Computed values

With optB88-vdW//r2SCAN+rVV10, we obtain for the reaction C6H5* + H2O → C6H6 + OH* at a full inhibitor layer of C6H6 (bound by C6H6 → C6H5* + ½ H2; 2.7 per nm²) on clean tungsten (110) surface (1.48 nm² cell) (remark: r2SCAN+rVV10 missed its lab check on layers' densities and losses) an apparent activation energy relative to the separated reactants of -0.15 eV, a reaction energy before product desorption, relative to the separated reactants of -0.78 eV, an energy of the separated products relative to the separated reactants of 0.05 eV and an energy cost of desorbing the volatile by-product of 0.83 eV.